Calculated properties

tetragonal ordered MgSe0.5S0.5 (space group P-4m2), (201) surface; r²SCAN; E_surf: 0.76 J m-2
chalcopyrite BeGeP2, (112) surface; r²SCAN (remark: may be polar); E_surf: 1.33 J m-2
Nb2PdS4 (space group R-3m), (0001) surface; r2SCAN+rVV10; E_surf: 0.23 J m-2
BaCuGe (space group P63/mmc), (10-12) surface; GGA-PBEsol; E_surf: 0.67 J m-2
orthorhombic Au2SiS3 (space group C222), (111) surface; r2SCAN+rVV10; E_surf: 0.44 J m-2
triclinic (N2O)(SO2F2)3 (space group P1), (01-1) surface; r2SCAN+rVV10; E_surf: 0.11 J m-2
monoclinic Fe8Ga (space group C2/m), (111) surface; r²SCAN; E_surf: 2.46 J m-2
hexagonal Pt2ZrAl (space group P63/mmc), (10-16) surface; GGA-PBEsol; E_surf: 2.15 J m-2
tetragonal LiTaAl2 (space group P4/mmm), (111) surface; r²SCAN; E_surf: 1.77 J m-2
monoclinic Sn5O6 (space group P21/c), (110) surface; r²SCAN; E_surf: 0.51 J m-2
monoclinic Mg4W3TeO16 (space group C2), (100) surface; r²SCAN (remark: perhaps lowered by a distortion); E_surf: 0.84 J m-2
cubic LiScNbAl (space group F-43m), (331) surface; r²SCAN; E_surf: 1.59 J m-2